Simulation summary

At the ωB97X-D3(BJ) level, the product complex of the gas-phase ligand exchange BBr3 + Al(CH3)2Cl → BBr2Cl + Al(CH3)2Br (singlet) shows a B-Br internuclear distance for the bond broken in going from reactants to products of 2.11 angstrom, a Mayer bond order of the B–Br bond broken in the reaction of 0.84, an Al-Cl internuclear distance for the bond broken in going from reactants to products of 3.98 angstrom, a Mayer bond order of the Al–Cl bond broken in the reaction of 0.00, a d(B–Cl) for the bond formed by the reaction of 1.78 angstrom and a Mayer bond order (MBO) of the B–Cl bond created during the reaction of 1.29. At the ωB97X-D3(BJ) level, the transition state of the gas-phase ligand exchange BBr3 + SiH2I2 → BBr2I + SiH2BrI (singlet path) shows a d(B–Br) of the breaking bond of 2.11 angstrom, a MBO(B–Br) for the breaking bond of 0.83, a d(Si–I) of the breaking bond of 2.74 angstrom, a MBO(Si–I) for the breaking bond of 0.64, a length of the developing boron–iodine bond of 2.25 angstrom and a Mayer bond order of the developing boron–iodine bond of 0.93.